Calculated properties

Crystal & Space group & System & Functional & Result \\
\hline
Zn$_2$SnS$_4$ & I$\bar{4}$ & (001) surface & r²SCAN & E$_{surf}$ 0.6 J/m^2 \\
Au$_5$Sn$_4$ & I4/m & - & r2SCAN+rVV10 & volume per atom 24 Å^3/atom \\
Mn$_3$Co$_4$Al & I4/mmm & - & r²SCAN & elastic shear modulus 126 GPa; E-modulus 313 GPa \\
K$_6$PdSn$_2$ & R$\bar{3}$m & - & r²SCAN & theoretical band gap 0.0 eV \\